First-principles data

At the DD-PBE0 on HSE06 geometries level, Ti on Hf's site in HfZrO4 [Pc] (polar orthorhombic phase, Hf and Zr in alternate (001) planes, charge -2, spin 1, about C1 symmetry) shows a total net spin on hafnium atoms of 0.03 electrons, a total net spin on oxygen atoms of 0.26 electrons, a total net spin on titanium atoms of 1.61 electrons and a total net spin on zirconium atoms of 0.10 electrons.

At the r2SCAN on HSE06 geometries level, Mg substituting for Hf in baddeleyite-type HfO₂ (charge state -1, total spin 1/2, approximate point group C1) (remark: this charge is never the stable one) shows a total net spin on hafnium atoms of -0.03 electrons, a total net spin on magnesium atoms of 0.00 electrons and a total net spin on oxygen atoms of 1.04 electrons.

At the DFT-HSE06 level, a Hf vacancy in zircon-type HfSiO₄ (charge state -1, total spin 1/2, approximate point group C1) (remark: this charge is never the stable one) shows a total net spin on hafnium atoms of -0.01 electrons, a total net spin on oxygen atoms of 1.01 electrons and a total net spin on silicon atoms of -0.01 electrons.

At the DD-PBE0 on HSE06 geometries level, Hf substituting for Si adjacent to an O vacancy in α-quartz SiO₂ (charge state +1, total spin 1/2, approximate point group C1) (remark: this charge is never the stable one) shows a total net spin on hafnium atoms of 0.29 electrons, a total net spin on oxygen atoms of 0.26 electrons and a total net spin on silicon atoms of 0.46 electrons.